| Formula | Symmetry | Case | Method | Remark | Result |
|---|---|---|---|---|---|
| near-interface nitrogen vacancy in a-Al₂O₃/a-Si₃N₄ | - | interface 2, depth 5.2 Å into a-Si₃N₄, 3 silicon neighbors | HISS | one site in one model; a metastable level in HSE06; the same calculation in HSE06 missed its lab check | +2/+1 trap level above the valence band edge of amorphous Si₃N₄ 0.67 eV; +1/0 trap level above the valence band edge of amorphous Si₃N₄ 3.01 eV; 0/-1 trap level above the valence band edge of amorphous Si₃N₄ 2.73 eV; -1/-2 trap level above the valence band edge of amorphous Si₃N₄ 3.82 eV |
| cubic gallium phosphide | - | Vac_P-Si_Ga, charge +1, spin 1/2, about Cs symmetry, nucleus: P with 1 Si at 2.29 Å and 3 Ga at 2.39 Å, 2.29 Å from the atom with the most spin, mean of 2 alike | DD-PBE0 on HSE06 geometries | this charge is never the stable one; the isotropic part lacks core polarization | ³¹P Fermi contact hyperfine constant 66.9 MHz; axial hyperfine parameter b of phosphorus-31 (with A∥ = a + 2b) 15.7 MHz |
| (1̄11)-oriented monoclinic HfO₂ with a bare surface | - | band of the antisymmetric Mo-F stretch of F bonded to Mo (one mode per cell) at the reacting site after the step MoF6 → MoF5* + F*, 1.3 nm² per periodic cell | rev-vdW-DF2 | other bonds also changed, which the equation doesn't show; the product may have lower forms | average interatomic distance in the bonds that stretch 1.858 Å |
| non-crystalline In₂O₃ | - | O atom (bonded to 4 In; 3.17 Å from the defect) at interstitial H (charge -1; as H on metal; nearest metals In at 1.9 Å, In at 2.7 Å, In at 2.9 Å, In at 3.1 Å and In at 3.2 Å) | r2SCAN | not checked against measurements; a learned potential made the glass; usually not the lowest form at this charge; without the cell's charged background, about 0.2 eV higher per unit of positive charge; with the core hole its sign may differ | O 1s BE shift (initial state only) vs. mean O BE of the defect-free film -0.08 eV; O 1s binding energy shift in the initial-state approximation, relative to the same atom without the defect 0.04 eV |
| amorphous Ga-Zn-O with Ga:Zn = 2:1 | - | Ga atom (bonded to 4 O at 1.81 to 1.88 Å) (the higher in coupling of 2 such), defect-free, melt-quenched sample 5 | r2SCAN with semicore states | such values missed their lab check; a learned potential made the glass; the sign means little, as η is near 1 | ⁷¹Ga quadrupole coupling constant (C_Q) 15.3 MHz |
| wurtzite zinc oxide | #186 | Mo_Zn, spin-polarized, total moment 1 μB at charge state +3 and 2 μB at charge state +2 | DD-r2SCAN + one-dimensional multiphonon theory with HSE06 coupling | other routes probably dominate; the repulsion is overstated; such values missed their lab check badly, and real capture can be far faster | direct multiphonon hole capture cross-section at room temperature, charge state +2 2.8e-23 cm² |
| bare β-Ga2O3(010) | - | Cl atom (bonded to Mo, and to Ga of the surface; one of 2 alike) of intact adsorbed MoO2Cl2, coverage 0.73 per nm² | PBEsol ΔSCF on r2SCAN+rVV10 geometries | its lab check passed, but had no case like this; the surface is metastable, as it has a lower form; at best metastable, as a reacted form is lower | Cl 2p3/2 binding energy (referenced to the vacuum level of the adsorbate-free surface, calibrated to one measured line) 204.65 eV |
| initially bare In0.5Ga0.5As(110), after adsorbing 8.2 Cl per nm² | - | removal of one surface atom as InCl(g), 1.46 nm² cell | r2SCAN+rVV10 | not checked against measurements; a rebuilt layer, which a real surface needn't reach; an upper bound; the alloy is an ordered stand-in | ΔE_rem (minimum over sites found, any ligands supplied by the surface) 1.62 eV |
| Ni(acac)2 adsorbed on Ni/Si-terminated NiSi(111) precovered with 5.2 Cl per nm² | - | 1.54 nm² cell, acac: acetylacetonate | rev-vdW-DF2 | the layer rearranges into a higher form than its reference, and a lower one may exist; the search may have missed a lower arrangement of the layer | smallest bond length between C of the adsorbate and Si of the surface 1.96 Å; smallest bond length between O of the adsorbate and Si of the surface 1.78 Å; smallest bond length between C of the adsorbate and Ni of the surface 2.23 Å; longest intra-adsorbate C-C bond length 1.52 Å; longest Ni-O bond length in the adsorbate 1.94 Å; longest C-O bond length in the adsorbate 1.46 Å |
| a-In–Ga–Zn–O with cation ratio In:Ga:Zn = 1:3:6 | - | random O atom, pristine structure | r2SCAN with half a core hole | such values missed their lab check; a learned potential made the glass | average O K-edge XAS onset for the 6 atoms with 1 In and 3 Zn nearest neighbors (σ_abs = 0.25 Mb, 1 eV broadening, calibrated against the measured peak of ZnO) 531.76 eV; ⟨E_onset⟩ of the O K edge (mean of 3 sites coordinated to 4 Zn, σ_abs = 0.25 Mb, broadening 1 eV, aligned to exp. ZnO peak) 532.12 eV; mean O K-edge centroid energy for 64 sites (528–548 eV window, 1 eV broadening, calibrated against the experimental ZnO peak) 538.92 eV; O K-edge XANES centroid energy (min. of 64 sites, range 528–548 eV, broadening 1 eV, calibrated to the expt. ZnO peak) 538.35 eV; O K-edge XANES centroid energy (max. of 64 sites, range 528–548 eV, broadening 1 eV, calibrated to the expt. ZnO peak) 539.44 eV; site-to-site variation (1σ) in the O K-edge XAS centroid energy across 64 sites 0.24 eV |
| monoclinic zirconia | - | Pt_Zr, charge +1, spin 1/2, about C1 symmetry, nucleus: O with 1 Pt at 1.93 Å and 2 Zr at 2.34 to 2.38 Å, with the most spin | HSE06 | - | ¹⁷O principal hyperfine coupling constant (smallest in magnitude) 45.5 MHz; principal component of A(¹⁷O) with the second-largest magnitude 49.8 MHz; largest-magnitude principal value of the ¹⁷O hyperfine tensor -244 MHz; core correction A1c to the ¹⁷O Fermi-contact hyperfine coupling 84.7 MHz |
| amorphous In-Ga-O with In:Ga = 1:1 | - | O atom (bonded to 3 Ga; 2.44 Å from the defect) at an O vacancy (charge +2; the missing O was bonded to 1 In and 3 Ga; nearest metals Ga at 2.2 Å, Ga at 2.3 Å, Ga at 2.3 Å, In at 2.7 Å and Ga at 3.0 Å) | r2SCAN | not checked against measurements; a learned potential made the glass; without the cell's charged background, about 0.2 eV higher per unit of positive charge; with the core hole its sign may differ | O 1s BE shift (initial state only) vs. mean O BE of the defect-free film 0.51 eV; O 1s binding energy shift in the initial-state approximation, relative to the same atom without the defect 0.54 eV |